1. Hf3C2Cl2 [R-3m]: r²SCAN net magnetization 0.00 Bohr magnetons per atom